We ran r2SCAN on GaCr3TiSe8 (space group R3m) and found that its E_hull is 0.0 meV/atom, its crystal binding energy relative to isolated atoms is 3.88 eV per atom and its theoretical density is 5.29 g/cc.
We ran r2SCAN on Pt6CuAl (space group P4/mmm) and found that its Pt 5d projected DOS at the Fermi level (states/eV per Pt atom) is 0.94, its Cu 3d projected DOS at the Fermi level (states/eV per Cu atom) is 0.44 and its Al 3p projected DOS at the Fermi level (states/eV per Al atom) is 0.14.
We ran r2SCAN on Mg3Ni2Sn (space group Fd-3m) and found that its elastic stiffness C11 is 159 GPa, its elastic stiffness C12 is 48.1 GPa and its elastic stiffness C44 is 37.1 GPa.
We ran r2SCAN on CrCo7 (space group P-6m2) and found that its average net Bader charge per Cr atom is 0.74 e and its average net Bader charge per Co atom is -0.11 e.
We ran r²SCAN+rVV10 on C16H12ClNO3 (space group P-1) and found that its V/N is 9.8 Å³ per atom.
We ran r²SCAN+rVV10 on CaGd2Te4 (space group P2/m) and found that its minimum gadolinium–tellurium bond distance d_min is 3.05 Å and its minimum calcium–tellurium bond distance d_min is 3.12 Å.
When LiCo2F6 (space group P42nm) is calculated with r²SCAN+U, the V/N is 10.8 Å³ per atom.
When Rb2CdZnCl6 (space group R-3) is calculated with r²SCAN+rVV10, the theoretical band gap is 2.58 eV.
We ran r²SCAN shifted to the HSE06 gap on Fr3Mg2H7 (space group I4/mmm) and found that its direct-transition absorption onset at α = 1 × 10⁴ cm⁻¹ is 4.20 eV, its theoretical offset of the absorption onset above the band gap is 0.58 eV, its direct-transition absorption onset at α = 10 × 10⁴ cm⁻¹ is 4.48 eV, its optical absorption coefficient for vertical transitions at a wavelength of 589 nm is 0.00 per μm and its η_max of an ideal 0.5 μm thick solar cell (direct transitions only) is 0.0 %.
We ran r²SCAN+rVV10 on C6H12ClNO3 (space group P21) and found that its average net Bader charge per C atom is 0.48 e, its average net Bader charge per H atom is 0.22 e, its average net Bader charge per O atom is -1.18 e, its average net Bader charge per N atom is -1.15 e and its average net Bader charge per Cl atom is -0.76 e.
When KBi2CuS4 (space group Cmc21) is calculated with r2SCAN, the r²SCAN bandgap excluding SOC is 0.88 eV.
When CrB-type ScSi is calculated with r2SCAN, the interband ε2 at 0.5 eV is 9.1, the interband ε2 at 0.75 eV is 29, the interband ε2 at 1 eV is 24, the interband ε2 at 1.25 eV is 16, the interband ε2 at 1.5 eV is 12 and the interband ε2 at 2 eV is 13.
We ran r2SCAN on Sc4InGeN2 (space group P-6m2) and found that its bulk resistivity times mean free path along the axis where the product is largest is 125 ×10⁻¹⁶ Ω m².
We ran r2SCAN on Rh4Cu3Sb (space group I4/mmm) and found that its average net Bader charge per Rh atom is -0.35 e, its average net Bader charge per Cu atom is 0.22 e and its average net Bader charge per Sb atom is 0.74 e.
When Mg2FeMoO6 (space group P1) is calculated with HSE06, the theoretical smallest valence-to-conduction band separation at the same k-point is 1.42 eV.
We ran r²SCAN+U+rVV10 on MnGe3Cl8 (space group P1) and found that its me* at 7° from a is 0.34 m₀, its electron effective mass along a direction 17° from [110] is 1.6 m₀ and its electron m* at 2° relative to the a–b plane normal is 28 m₀.
When ordered Cd0.5Zn0.5Ga2S4 (space group P-4) is calculated with r²SCAN shifted to the HSE06 gap, the direct-transition absorption onset at α = 1 × 10⁴ cm⁻¹ is 3.42 eV, the theoretical offset of the absorption onset above the band gap is 0.02 eV, the direct-transition absorption onset at α = 10 × 10⁴ cm⁻¹ is 4.25 eV, the optical absorption coefficient for vertical transitions at a wavelength of 589 nm is 0.00 per μm and the η_max of an ideal 0.5 μm thick solar cell (direct transitions only) is 1.5 %.
We ran r²SCAN+U on Mg2MnO2(BO3) (space group Pbam) and found that its electron DOS effective mass is 5.2 m₀, its electron effective density of states (Nc) at 300 K is 3e+20 cm^-3, its energy of the next same-spin conduction band above the lowest conduction band is 0.00 eV, its mh* is 5.4 m₀, its valence-band density-of-states effective mass is 12 m₀ and its effective density of states at the valence band edge at 300 K is 1.1e+21 cm^-3.
We ran r2SCAN on YPd2Au4 (space group I4/mmm) and found that its bare intraband plasma frequency ħω_p is 4.43 eV, its minimum unscreened plasma energy over polarizations is 3.46 eV, its negative of the ratio of the real to the imaginary part of the permittivity at 633 nm is 0.44, its fraction of incident sunlight absorbed by an opaque specimen is 37 %, its visible light transmittance of a 10 nm film is 30 % and its hyperbolic spectral bandwidth Δ(ħω) is 0.00 eV.
When BaSn3S4 (space group Pm) is calculated with r²SCAN+rVV10, the modulus of rigidity (G) is 22.6 GPa, the elastic modulus is 57.0 GPa, the Poisson's ratio σ is 0.26, the theoretical density is 4.89 g/cc, the bulk modulus of elasticity is 38.4 GPa and the Ranganathan–Ostoja-Starzewski anisotropy index is 1.2.
We ran r2SCAN on LaTm3S6 (space group P21/m) and found that its modulus of rigidity (G) is 38.8 GPa, its elastic modulus is 100 GPa, its Poisson's ratio σ is 0.29, its theoretical density is 5.99 g/cc, its bulk modulus of elasticity is 79.0 GPa and its Ranganathan–Ostoja-Starzewski anisotropy index is 0.20.
When IrIn2Sn (space group Cmcm) is calculated with r2SCAN, the DOS at EF is 0.33 per eV per atom.
When Pt5Zn2Si (space group Pbam) is calculated with HSE06, the theoretical band gap is 0.00 eV.
We ran r2SCAN on La2Mg6Ag (space group C2/m) and found that its average net Bader charge per La atom is 0.86 e, its average net Bader charge per Mg atom is 0.32 e and its average net Bader charge per Ag atom is -3.15 e.
We ran r²SCAN shifted to the HSE06 gap on Cs2LiPO4 (space group Cmc21) and found that its refractive index for 589 nm light polarised parallel to the a-axis is 1.66, its b-axis refractive index at 589 nm is 1.65 and its c-axis refractive index at 589 nm is 1.65.
We ran r2SCAN on Y2PdSi3 (space group Fmmm) and found that its bulk resistivity times mean free path along the axis where the product is largest is 24.0 ×10⁻¹⁶ Ω m².
We ran r²SCAN+rVV10 on Y3SbSe6 (space group Cmc21) and found that its average net Bader charge per Y atom is 1.97 e, its average net Bader charge per Sb atom is 1.00 e and its average net Bader charge per Se atom is -1.15 e.
We ran r2SCAN on Sr2Pd2In (space group C2/c) and found that its interband ε2 at 0.5 eV is 62, its interband ε2 at 0.75 eV is 51, its interband ε2 at 1 eV is 37, its interband ε2 at 1.25 eV is 31, its interband ε2 at 1.5 eV is 20 and its interband ε2 at 2 eV is 12.
When C10H16O2 (space group P21) is calculated with r²SCAN+rVV10, the average net Bader charge per C atom is 0.14 e, the average net Bader charge per H atom is 0.05 e and the average net Bader charge per O atom is -1.14 e.
We ran r2SCAN on HfZr2Ni2Pd2As4 (space group Pm) and found that its minimum nickel–arsenic bond distance d_min is 2.35 Å, its minimum palladium–arsenic bond distance d_min is 2.49 Å, its minimum zirconium–arsenic bond distance d_min is 2.60 Å and its minimum hafnium–arsenic bond distance d_min is 2.72 Å.
We ran r²SCAN+rVV10 on CsBiHg2Br8 (space group P-1) and found that its V/N is 35.5 Å³ per atom.
When Ti6RhP2 (space group P-62m) is calculated with r2SCAN, the bulk resistivity times mean free path along the axis where the product is largest is 22.3 ×10⁻¹⁶ Ω m².